At the r2SCAN meta-GGA level, Ir replacing Co (Ir_Co) in FeCoPd6 (space group P4/mmm, tetragonal) (1 in 4) shows a unit cell dimension a of 3.857 angstrom, a length of lattice vector c of 7.755 angstrom, an average bond length at the dopant site (12 nearest neighbors) of 2.745 angstrom and a ΔV/V (per-atom volumes) of 0.368 %.